Computed values

diamond cubic Si [Fd-3m], S on Si's site next to interstitial N, charge 0, spin 1/2, about Cs symmetry, nucleus: Si with 1 S at 2.30 Å and 3 Si at 2.34 to 2.35 Å, 3.9 Å from the atom with the most spin | DD-PBE0 on HSE06 geometries (remark: the cell is far too small for this state) | net spin on the atom (in its Voronoi cell) 0.068 electrons
4H-SiC, As atom occupying a Si lattice site complexed with a vanadium atom occupying a Si lattice site, 4H polytype, charge 0, spin 1, on the hexagonal site of Si and the quasi-cubic site of Si, about Cs symmetry, nucleus: Si with 4 C at 1.83 to 1.91 Å, 3.1 Å from the atom with the most spin, mean of 2 alike | r2SCAN on HSE06 geometries | net spin on the atom (in its Voronoi cell) 0.010 electrons
ordered Hf$_{0.5}$Zr$_{0.5}$O$_2$ [Pc], Al–La defect pair (AlHf–LaHf), polar orthorhombic phase, Hf and Zr in alternate (001) planes, charge -1, spin 1/2, about C1 symmetry, nucleus: La with 8 O at 2.21 to 2.95 Å, part of the defect, 2.6 Å from the atom with the most spin | DD-PBE0 on HSE06 geometries (remark: this charge is never the stable one) | net spin on the atom (in its Voronoi cell) 0.009 electrons
monoclinic HfO$_2$ [P2$_1$/c], S–vacancy defect pair (SO–VO), charge -1, spin 1/2, on the O site with 3 Hf at a mean 2.08 Å and the O site with 3 Hf at a mean 2.08 Å, about C1 symmetry, nucleus: Hf with 7 O at 2.05 to 2.24 Å, 3.38 Å from the atom with the most spin | PBEsol on HSE06 geometries (remark: this charge is never the stable one) | net spin on the atom (in its Voronoi cell) 0.020 electrons
monoclinic ZrO2 [P21/c], C on O's site next to C on O's site, charge -1, spin 1/2, on the O site with 4 Zr at a mean 2.21 Å and the O site with 3 Zr at a mean 2.09 Å, about C1 symmetry, nucleus: Zr with 6 O at 2.08 to 2.29 Å and 1 C at 2.38 Å, 3.72 Å from the atom with the most spin | DD-PBE0 on HSE06 geometries (remark: this charge is never the stable one) | net spin on the atom (in its Voronoi cell) 0.065 electrons
Ge-I, P-vacancy complex (PGe–VGe), at the measured lattice, charge 0, spin 1/2, about Cs symmetry, nucleus: P with 3 Ge at 2.38 Å, part of the defect, 3.75 Å from the atom with the most spin | PBEsol on HSE06 geometries (remark: probably depends on the cell's size; sensitive to the k-mesh) | net spin on the atom (in its Voronoi cell) 0.006 electrons
zinc-blende GaP [F-43m], Cd on Ga's site next to O on P's site, charge -1, spin 1/2, about C3v symmetry, nucleus: Ga with 4 P at 2.36 to 2.37 Å, 7.9 Å from the atom with the most spin, mean of 6 alike | r2SCAN on HSE06 geometries (remark: this charge is never the stable one; probably depends on the cell's size) | net spin on the atom (in its Voronoi cell) 0.006 electrons
zinc blende InP [F$\bar{4}$3m], P–P defect pair (PIn–PIn), charge +1, spin 1/2, about C1 symmetry, nucleus: P with 3 P at 2.18 to 2.26 Å, part of the defect, 2.63 Å from the atom with the most spin | r2SCAN on HSE06 geometries (remark: this charge is never the stable one) | net spin on the atom (in its Voronoi cell) 0.229 electrons
α-quartz SiO2 [P3221], C on O's site next to interstitial Cu, charge +2, spin 1/2, about C1 symmetry, nucleus: Si with 3 O at 1.57 to 1.68 Å and 1 C at 1.84 Å, 1.84 Å from the atom with the most spin | PBEsol on HSE06 geometries (remark: may be spin-contaminated) | net spin on the atom (in its Voronoi cell) 0.018 electrons
zinc blende GaAs [F$\bar{4}$3m], Ta interstitial (Ta$_\text{i}$), charge +1, spin 1, about C3v symmetry, nucleus: Ga with 4 As at 2.44 to 2.45 Å, 4.7 Å from the atom with the most spin, mean of 6 alike | PBEsol on HSE06 geometries | net spin on the atom (in its Voronoi cell) 0.009 electrons
rutile SnO$_2$, Nb–vacancy defect pair (NbSn–VSn), charge -2, spin 1/2, about C1 symmetry, nucleus: Sn with 6 O at 2.02 to 2.07 Å, 2.06 Å from the atom with the most spin | DD-PBE0 on HSE06 geometries | net spin on the atom (in its Voronoi cell) -0.007 electrons
alpha-Al$_2$O$_3$, Y–O defect pair (Y$_\text{Al}$–O$_\text{i}$), charge +2, spin 1, about C1 symmetry, nucleus: Y with 8 O at 2.07 to 2.96 Å, part of the defect, 4.21 Å from the atom with the most spin | hybrid DFT (HSE06) | net spin on the atom (in its Voronoi cell) 0.004 electrons | net s spin on the atom (in its PAW sphere) 0.001 electrons | net p spin on the atom (in its PAW sphere) 0.007 electrons | net d spin on the atom (in its PAW sphere) 0.004 electrons | net f spin on the atom (in its PAW sphere) 0.002 electrons
beta-Ga$_2$O$_3$ [C2/m], Re atom occupying a Ga lattice site (ReGa), charge +3, spin 1/2, on the Ga site with 6 O at a mean 2.00 Å, about Cs symmetry, nucleus: Re with 6 O at 1.86 to 2.02 Å, part of the defect and with the most spin | DD-PBE0 on HSE06 geometries | net spin on the atom (in its Voronoi cell) 0.748 electrons
wurtzite GaN [P63mc], B on Ga's site next to Fe on Ga's site, charge -1, spin 2, about C1 symmetry, nucleus: Fe with 4 N at 2.04 to 2.08 Å, part of the defect and with the most spin | DD-PBE0 on HSE06 geometries | net spin on the atom (in its Voronoi cell) 3.603 electrons
hexagonal La$_2$O$_3$, Hf–Zr defect pair (HfLa–ZrLa), charge +1, spin 1/2, about Cs symmetry, nucleus: La with 7 O at 2.39 to 2.83 Å, 5.09 Å from the atom with the most spin | DD-PBE0 on HSE06 geometries (remark: this charge is never the stable one) | net spin on the atom (in its Voronoi cell) 0.039 electrons
zinc blende Si$_{0.5}$Ge$_{0.5}$ [F$\bar{4}$3m], Zn atom occupying a Si lattice site (ZnSi), an ordered alloy, charge 0, spin 1, about C3v symmetry, nucleus: Ge with 3 Si at 2.37 to 2.40 Å and 1 Zn at 2.46 Å, with the most spin, mean of 3 alike | hybrid DFT (HSE06) (remark: probably depends on the cell's size) | net spin on the atom (in its Voronoi cell) 0.167 electrons | net s spin on the atom (in its PAW sphere) 0.009 electrons | net p spin on the atom (in its PAW sphere) 0.098 electrons | net d spin on the atom (in its PAW sphere) 0.003 electrons
sinoite (Si$_2$N$_2$O), N–O defect pair (NO–ON), charge +1, spin 1/2, about C1 symmetry, nucleus: Si with 3 N at 1.66 to 1.70 Å and 1 O at 1.78 Å, 1.66 Å from the atom with the most spin | DD-PBE0 on HSE06 geometries | net spin on the atom (in its Voronoi cell) 0.002 electrons
wurtzite AlN, Re atom occupying an Al lattice site (ReAl), charge -1, spin 5/2, about C3v symmetry, nucleus: Re with 4 N at 2.09 to 2.15 Å, part of the defect and with the most spin | PBEsol on HSE06 geometries | net spin on the atom (in its Voronoi cell) 3.160 electrons